With PBE0, we obtain for the Si$_\text{Hf}$-Ta$_\text{Hf}$ complex in HfO$_2$ (hafnium oxide) (Pca2$_1$, #29) (remark: some electrons of Si_Hf–Ta_Hf(-4) may be the host's own; the host may rearrange around Si_Hf–Ta_Hf(-4)) a metastable transition level (5−/4−) above E$_v$ of 6.13 eV.